Calculated properties

| crystal | symmetry | system | method | remark | result |
|---|---|---|---|---|---|
| cubic indium sesquioxide | - | arsenic at the oxygen position (As_O), spin magnetic moments of 1 and 0 μB in charge states +4 and +3, respectively | r2SCAN meta-GGA | it has rearranged away from the named sites; one charge is never the lowest (negative U); this method missed its lab check | transition level (4+/3+) above Ev 0.76 eV; transition level (4+/3+) below Ec 0.91 eV |
| hydroxylated hexagonal La2O3(0001) (10.0 OH/nm²) | - | C atom (bonded to H and 2 C, and to La of the surface) of intact adsorbed acetylacetone (enol), coverage 0.83 × 10¹⁴ cm⁻² | HSE06 ΔSCF on r2SCAN+rVV10 geometries | its lab check passed, but had no case like this; one of several forms of this termination; the surface is metastable, as it has a lower form; at best metastable, as a reacted form is lower; a bond of the surface opens; a little less sure, as it converged slowly | BE(C 1s) relative to E_vac of the surface prior to adsorption (single-line experimental calibration) 287.38 eV |
| C | Fd-3m | Cr on C's site, charge -1, spin 1/2, about D2d symmetry, nucleus: C with 4 C at 1.50 to 1.56 Å, 2.57 Å from the atom with the most spin, mean of 8 alike | PBEsol on HSE06 geometries | - | isotropic HFCC for ¹³C 3.71 MHz; axial component b of the carbon-13 hyperfine tensor (A∥ = a + 2b) 1.36 MHz; net unpaired spin inside the atomic Voronoi polyhedron 0.004 electrons |
| 2H-WSe2 (space group P63/mmc) with Os replacing 4.17% of the W atoms (6.7×10²⁰ cm⁻³) | - | bulk, neutral dopants in a periodic supercell, pristine r2SCAN+rVV10 lattice constants, C2v site symmetry, SOC neglected | LAK on r2SCAN+rVV10 geometries | not checked against measurements | change in energy with doping of the lowest level arising from valence band edge splitting -0.093 eV; spectral weight in the lowest-energy level arising from valence band edge splitting 85 %; ΔE on doping of the 2nd-lowest split VBM level 0.294 eV; weight of the second-lowest split VBM level in the spectral function 11 % |
| SiO2 layer on Si0.75Ge0.25(001) strained to match silicon in-plane | - | Si dangling bond (backed by two Si and one Ge, a model of the Pb1 centre) with B in place of the Si near the interface, z = 1.0 Å into Si0.75Ge0.25, with z = 0 at interface 1 | HISS | one site in one model; not checked against measurements | passivation reaction energy (negative if exothermic) exchanging atoms with α-rhombohedral B and Si (Fermi level at mid-gap of Si0.75Ge0.25) 0.10 eV |
| amorphous phase of GeSe2 | - | one Kr atom, at the bottleneck of one simulation cell, centered 2.55 Å from the nearest atom of the unperturbed glass, shortest guest–host contact Kr···Se 3.06 Å | r2SCAN+rVV10 | a learned potential made the glass | hop distance over the barrier 5.5 Å; maximum net host-atom displacement Δr_max for the jump 1.1 Å; hopping barrier for that one jump from its shallower minimum, using coarser settings 0.45 eV; single-hop migration barrier from the deeper site (coarser settings) 1.21 eV |
| m-hafnium dioxide | - | complex formed by scandium at the hafnium position and silicon at the hafnium position (Sc_Hf–Si_Hf), charge -2, spin 1/2, about C1 symmetry, nucleus: Sc with 7 O at 2.05 to 2.31 Å, part of the defect, 2.88 Å from the atom with the most spin | r2SCAN on HSE06 geometries | not checked against measurements | e²qQ/h of ⁴⁵Sc -10.7 MHz |
| wurtzite ZnO with 4 Be for Zn in 16 formula units | - | one quasi-random cell, stress-free | DFT (PBEsol) | not checked against measurements; the rock-salt cell is probably only metastable; the rock-salt cell is far from its ideal form; functionals give different forms of the rock-salt cell; the wurtzite cell's phonons weren't tested | energy relative to the rock-salt phase -301.3 meV per formula unit |